Simulation summary

[DFT (r2SCAN)] AlScAg2STe3 (No. 1): ΔEf = -0.72 eV/atom
[vdW-DF3-opt2] AlNiLa (No. 189): mean density of states in a window of roughly ±0.2 eV centred on EF = 0.727 states/eV per atom
[rVV10] C6H12N2O8 (No. 2), at 2 GPa (remark: doubtful): average electron effective mass = 4.03 m₀
[vdW-DF2] Al4Mg4CaSrN8 (No. 1): mean atomic volume = 12.7 Å³ per atom